Simulation summary

Q: What does rev-vdW-DF2 give for atomic hydrogen on Mo(111) (H adlayer at 15.5 at./nm² (8 at./cell), energetically preferred site of the most weakly held atom, rest of the layer still on the surface)?
A: The largest H-induced displacement of a host atom (all H atoms in the cell combined) is 0.16 Å and the H-induced host strain energy (supercell total for all H atoms) is 0.50 eV.